Computed values

Pd single atom on free-standing 1L 1H-MoS2 with three S column vacancies about one ring / RPBE on r2SCAN+rVV10 geometries (remark: not checked against measurements; assumes that the spin changes freely; leaving the opening costs more) / trans-sheet penetration energy barrier measured from the as-landed position 2.01 eV